BaLaMn2S5 in P4/mmm by MACE-MPA-0 (machine-learned potential) → incompressibility 57 GPa
Al$_3$AsInN$_3$ in Cm, no. 8, in the InAl$_3$N$_3$P lattice by r2SCAN → incompressibility 106 GPa
Hf$_6$RhSn$_2$ in P$\bar{6}$2m, no. 189 by SevenNet-0 (machine-learned potential) → incompressibility 108 GPa
Cd$_4$P$_2$RbSb in R$\bar{3}$m, no. 166 by PET-OMat-S (machine-learned potential) → incompressibility 33 GPa
Ti5In3 in P63/mcm by SevenNet-0 (machine-learned potential) → incompressibility 99 GPa
IrNi$_3$Ru$_4$ in P2/m, no. 10 by PBEsol → incompressibility 302 GPa
L10 AuFe by HSE06 → incompressibility 111 GPa
Mg4GaPb in Imma by MACE-MPA-0 (machine-learned potential) → incompressibility 37 GPa
gallium phosphide (GaP) in Pa$\bar{3}$, no. 205, in the GaAs lattice by r2SCAN → incompressibility 45 GPa; vs measured: unstrained GaP (F-43m): bulk modulus = 89.3 GPa
Xe in Fm-3m by rev-vdW-DF2 → incompressibility 3 GPa; vs measured: Xe (solid, Fm-3m): bulk modulus = 3.61 GPa
Sb$_4$Sr in P2$_1$/c, no. 14 by r2SCAN → incompressibility 27 GPa
ordered Ta$_{0.2}$Nb$_{0.8}$W in P4/mmm, no. 123 by HSE06 → incompressibility 256 GPa
ordered Mg$_{0.5}$Zn$_{0.5}$Se$_{0.5}$Te$_{0.5}$ in Pmm2, no. 25 by SevenNet-l3i5 (machine-learned potential) → incompressibility 44 GPa
LiVRuSi in F-43m, on the lattice of LiTaRuSi by PET-OMat-S (machine-learned potential) → incompressibility 112 GPa
Mo$_3$Zr in Fm$\bar{3}$m, no. 225 by r2SCAN → incompressibility 213 GPa
Ca3PSb in Pmmn by PBEsol → incompressibility 44 GPa